| formula | space group | case | functional | result |
|---|---|---|---|---|
| GaSe | - | As_Se in a sheet, sublattice concentration 1/18 | DFT-PBE | lattice constant a 3.836 Å; height between the outermost atoms 4.834 Å; mean distance from the doped site to its 3 nearest neighbours 2.431 Å; change in area per atom 1.024 % |
| WTaGeSi3 | P4mm, No. 99 | - | DFT-PBEsol | lattice constant a 3.249 Å; lattice constant c 8.088 Å; density 10.15 g/cm³; mean distance to the nearest neighbour 2.633 Å; mean distance from Ta to its 10 nearest neighbours 2.696 Å |